{"formula": "amorphous In-Ga-Zn oxide (In:Ga:Zn = 1:1:4)", "case": "O atom (bonded to 4 Zn; to 3 Zn without the defect; 2.76 Å from the defect) at an O vacancy holding two H (charge +2; as one H on metal and a hydroxyl; the missing O was bonded to 4 Zn; nearest metals Zn at 2.0 Å, Zn at 2.3 Å, Zn at 2.3 Å, Zn at 2.3 Å and Zn at 3.5 Å)", "xc": "LAK on r2SCAN geometries", "remark": "such values missed their lab check; a learned potential made the glass", "¹⁷O quadrupole coupling constant (C_Q) [MHz]": 3.15}
{"formula": "amorphous gallium-zinc oxide (5:1 Ga:Zn)", "case": "Zn atom (bonded to 4 O; to 5 O without the defect; 2.77 Å from the defect) at interstitial H (charge -1; as a hydroxyl; nearest metals Ga at 2.3 Å, Zn at 2.8 Å, Ga at 3.0 Å, Ga at 3.1 Å and Ga at 3.1 Å)", "xc": "LAK on r2SCAN geometries", "remark": "such values missed their lab check; a learned potential made the glass; metals trap two of the electrons, and in HSE06 such forms are almost never as stable as charge +1", "nuclear quadrupole coupling constant C_Q of ⁶⁷Zn [MHz]": 19.2}